Simulation summary

Compound, Case, Method, Remark, ΔG‡ at 25 °C (maximum rise in G from the reactants or any prior minimum) [kJ mol⁻¹], Base-10 logarithm of the per-bond Eyring rate in s⁻¹ at 25 °C and an etchant concentration of 1 mol L⁻¹
oxidation of the Si-Si linkage in Si(OH)₃-SiH₂SiH₃ (a molecular model of silicon) in aqueous media with H₂O₂ as the oxidant, "3 extra explicit H2O, [etchant] = 1 M, multistep oxidation pathway", ωB97M-V/C-PCM//B3LYP-D4, this method missed its lab check, 109.2, -6.3